| Compound | System | Theory | Remark | Result | expt. |
|---|---|---|---|---|---|
| F-43m NiMnSb(110) on P-43m Cu3NbSe4(110) | - | r2SCAN+rVV10 with HSE06 band edges | this method failed a lab check: a barrier's change between two metals on one substrate | Schottky barrier to the conduction band 1.34 eV; Schottky barrier to the valence band 0.81 eV | - |
| P42/mnm IrO2(100) on Pnma La2TiO5(001) | - | r2SCAN+rVV10 with HSE06 band edges | this method failed a lab check: a barrier's change between two metals on one substrate | Schottky barrier to the conduction band 2.74 eV; Schottky barrier to the valence band 2.35 eV | - |
| Cmcm Y3Ge4(001) on Fm-3m Xe(111) | - | r2SCAN+rVV10 with HSE06 band edges | this method failed a lab check: a barrier's change between two metals on one substrate | Schottky barrier to the conduction band 1.23 eV; Schottky barrier to the valence band 5.74 eV | - |
| P213 PtAl(111) on Pnma Tl2BeF4(100) | - | r2SCAN+rVV10 with HSE06 band edges | this method failed a lab check: a barrier's change between two metals on one substrate | Schottky barrier to the conduction band 1.73 eV; Schottky barrier to the valence band 3.34 eV | - |
| NbPd$_3$(101)/BaTi$_2$O$_5$(10$\bar{1}$) stack | - | r2SCAN+rVV10 with HSE06 band edges | this method failed a lab check: a barrier's change between two metals on one substrate | Schottky barrier to the conduction band 0.38 eV; Schottky barrier to the valence band 3.19 eV | - |
| Ni2Si on Si(001), with segregated In | - | r2SCAN with HSE06 band edges | this method failed its lab check | Schottky barrier to the conduction band 0.62 eV; Schottky barrier to the valence band 0.49 eV | - |
| Si→Te substitution at the NiSi$_2$(001)/Si(001) junction interface | 1.69×10¹⁴ per cm² | DFT-r2SCAN | the Fermi level reaches a band edge; a lone dopant may differ; an idealized interface; this method failed its lab check | electron barrier height 0.02 eV; p-type SBH 0.76 eV | - |
| La(111)/YF$_3$(111) (β-YF3 type) stack | - | r2SCAN+rVV10 with HSE06 band edges | - | Schottky barrier to the conduction band 2.54 eV | - |
| NiGe(001)/Ge(001) interface with Co substituted for Ni | 1.03×10¹⁴ per cm² | DFT-r2SCAN | the Fermi level reaches a band edge; an idealized interface; this method failed its lab check | electron barrier height 0.38 eV; p-type SBH -0.03 eV | - |
| tetragonal YSi$_2$(001)/CsCl(110) stack | - | r2SCAN+rVV10 with HSE06 band edges | this method failed a lab check: a barrier's change between two metals on one substrate | Schottky barrier to the conduction band 3.80 eV; Schottky barrier to the valence band 2.79 eV | - |
| Lu(10$\bar{1}$0)/RbLaO$_2$(10$\bar{1}$4) stack | - | r2SCAN+rVV10 with HSE06 band edges | this method failed a lab check: a barrier's change between two metals on one substrate | Schottky barrier to the conduction band 0.72 eV; Schottky barrier to the valence band 4.03 eV | - |
| I41/amd Sn(101) on P-3m1 AgScSe2(10-10) | - | r2SCAN+rVV10 with HSE06 band edges | this method failed a lab check: a barrier's change between two metals on one substrate | Schottky barrier to the conduction band 0.70 eV; Schottky barrier to the valence band 0.65 eV | - |
| ScP on GaN(10-10) | - | r2SCAN with HSE06 band edges | this method failed its lab check | Schottky barrier to the conduction band 1.13 eV; Schottky barrier to the valence band 2.03 eV | - |
| MoAl$_5$/InP(001) metal-semiconductor junction | - | r2SCAN with HSE06 band edges | this method failed its lab check | Schottky barrier to the conduction band 0.12 eV; Schottky barrier to the valence band 1.22 eV | - |
| 1L MoSSe (S side down) in contact with Pt(111) | - | r2SCAN+rVV10 with HSE06 band edges | this method failed a lab check: a barrier's change between two contacts, against spectra | Schottky barrier to the conduction band 0.726 eV; Schottky barrier to the valence band 1.222 eV | - |
| P-6m2 TaN(10-11) on R-3m NaErS2(10-14) | - | r2SCAN+rVV10 with HSE06 band edges | this method failed a lab check: a barrier's change between two metals on one substrate; 4f levels left out | Schottky barrier to the conduction band 0.40 eV; Schottky barrier to the valence band 2.74 eV | - |
| Ir/α-Ga$_2$O$_3$(0001) metal-semiconductor junction | - | r2SCAN with HSE06 band edges | this method failed its lab check | Schottky barrier to the conduction band 1.04 eV; Schottky barrier to the valence band 3.59 eV | Ir on Ga2O3 (β): Schottky barrier for electrons = 1.29 eV (n-type, e-beam evaporated contact, ideality factor 1.45, I-V) |
| Y$_3$Au$_2$/SiGe(110) metal-semiconductor junction | - | r2SCAN with HSE06 band edges | this method failed its lab check | Schottky barrier to the conduction band 0.64 eV; Schottky barrier to the valence band 0.40 eV | - |
| tetragonal MoO$_2$(100)/Sr$_2$Ta$_2$O$_7$(010) stack | - | r2SCAN+rVV10 with HSE06 band edges | this method failed a lab check: a barrier's change between two metals on one substrate | Schottky barrier to the conduction band 3.46 eV; Schottky barrier to the valence band 0.89 eV | - |
| Nb$_5$Se$_4$(110)/Zr$_2$N$_2$S(10$\bar{1}$0) stack | - | r2SCAN+rVV10 with HSE06 band edges | this method failed a lab check: a barrier's change between two metals on one substrate | Schottky barrier to the conduction band 0.00 eV; Schottky barrier to the valence band 1.43 eV | - |
| 4H-SiC with an amorphous Hf$_{0.5}$Ti$_{0.5}$O$_{1.71}$N$_{0.19}$ overlayer | - | r2SCAN with hybrid band edges | a learned potential made the glass; this method failed a lab check: barrier for electrons | conduction band step from 4H-SiC to Hf$_{0.5}$Ti$_{0.5}$O$_{1.71}$N$_{0.19}$ -0.273 eV | - |
| TaC/H-terminated diamond(110) metal-semiconductor junction | - | r2SCAN with HSE06 band edges | this method failed its lab check | Schottky barrier to the conduction band 4.88 eV; Schottky barrier to the valence band 0.41 eV | - |
| Pt$_2$Si(112)/Y$_2$Ti$_2$O$_7$(110) stack | - | r2SCAN+rVV10 with HSE06 band edges | this method failed a lab check: a barrier's change between two metals on one substrate | Schottky barrier to the conduction band 0.73 eV; Schottky barrier to the valence band 3.77 eV | - |
| substitutional Ge on the Ga site at the Pt(311)/GaN(10$\bar{1}$0) interface | 2.02×10¹⁴ per cm² | DFT-HSE06 | a lone dopant may differ; an idealized interface; the same calculation in r2SCAN failed its lab check on Si and Ge | electron barrier height 1.54 eV; p-type SBH 1.65 eV | - |
| TiSb$_2$(110)/MgMoN$_2$(10$\bar{1}$4) stack | - | r2SCAN+rVV10 with HSE06 band edges | this method failed a lab check: a barrier's change between two metals on one substrate | Schottky barrier to the conduction band 1.04 eV; Schottky barrier to the valence band 0.24 eV | - |
| TaIr on Ge(110) | - | r2SCAN with HSE06 band edges | this method failed its lab check | Schottky barrier to the conduction band 0.51 eV; Schottky barrier to the valence band 0.15 eV | - |
| 1L GaTe in contact with TiTe$_2$ | - | r2SCAN+rVV10 with HSE06 band edges | this method failed a lab check: a barrier's change between two contacts, against spectra | Schottky barrier to the conduction band 1.312 eV; Schottky barrier to the valence band 0.81 eV | - |
| Sc3Si5 on Si(001), with segregated Hf | - | r2SCAN with HSE06 band edges | this method failed its lab check | Schottky barrier to the conduction band 0.06 eV; Schottky barrier to the valence band 1.06 eV | - |
| ZrZn/ZnO(0001) metal-semiconductor junction | - | r2SCAN with HSE06 band edges | this method failed its lab check | Schottky barrier to the conduction band -0.77 eV; Schottky barrier to the valence band 3.27 eV | - |
| Ag(111) on Hf-ended SrHfO3(101) (orthorhombic perovskite structure) | - | r2SCAN+rVV10 with HSE06 band edges | - | Schottky barrier to the conduction band 2.69 eV | - |
| Rh on InGaP2(001) | - | r2SCAN with HSE06 band edges | this method failed a lab check: a barrier's change between two contacts on one III–V crystal; this method failed a lab check: a barrier's change between two nitrides or other such compounds on Si or Ge | Schottky barrier to the conduction band 0.93 eV; Schottky barrier to the valence band 0.81 eV | - |
| LiTl(100)/Cu$_2$CdSiSe$_4$(110) stack | - | r2SCAN+rVV10 with HSE06 band edges | this method failed a lab check: a barrier's change between two metals on one substrate | Schottky barrier to the conduction band 0.02 eV; Schottky barrier to the valence band 1.55 eV | - |